Simulation summary

We ran DFT (PBEsol) on Au9CuNi2 [Cmmm] and found that its Debye characteristic temperature from elastic data is 193.2 K. When Hg3ZnSe4 [Amm2, No. 38] is calculated with SOGGA11, the Debye characteristic temperature from elastic data is 171.9 K. When MgAg2HfSe4 [I-4, No. 82] is calculated with BEEF-vdW, the Debye characteristic temperature from elastic data is 152.3 K. When MgLi2PbS4 [I-42m, No. 121] is calculated with DFT (PBEsol), the Debye characteristic temperature from elastic data is 242.2 K. When Sc6UO12 [R-3, No. 148] is calculated with DFT (PBEsol), the Debye characteristic temperature from elastic data is 532.5 K. When Sr2CdZnO2Se2 [P3m1, No. 156] (on the lattice of Sr2CdZnO2S2) is calculated with DFT (r2SCAN), the Debye characteristic temperature from elastic data is 282.3 K. We ran DFT (PBEsol) on anti-K2NiF4-type Ca4As2O and found that its Debye characteristic temperature from elastic data is 415.2 K. We ran DFT (r2SCAN) on Ti2CoNiGe2 [Pmc2_1, No. 26] and found that its Debye characteristic temperature from elastic data is 486.3 K.